Simulation summary

Calculations on the reaction O-H* + GeH4 → O-GeH3* + H2 on methylated amorphous SiO2 (a model of SiOCH), with 2.8 Si-CH3 and 1.4 OH per nm² (1.45 nm² cell, gas at 10 Pa) with transition-state theory on HSE06-D3(BJ)//r²SCAN+rVV10 (remark: r2SCAN+rVV10 missed its lab check on sticking probabilities; one patch of a glass that a learned potential made; the slab may have a lower form) yield an Arrhenius activation energy for reaction from the adsorbed state (250 °C) of 2.01 eV, a log10 of the rate constant from the adsorbed state in s⁻¹ at 250 °C of -8.0, a base-10 logarithm of the reverse rate coefficient in s⁻¹ at 250 °C of -9.5 and a log10 of the reaction probability at 250 °C of -19.0.